WAu₈ (I4/mmm, no. 139) by rMS-RPBEl → calculated band gap 0.00 eV
CoPt₃ (P4/mmm, no. 123) by EAM (force field) → shear modulus (Hill average) 71.22 GPa, Young's modulus (Hill average) 196.0 GPa, elastic constant C11 383.2 GPa, elastic constant C12 201.7 GPa, elastic constant C13 231.2 GPa, elastic constant C33 292.4 GPa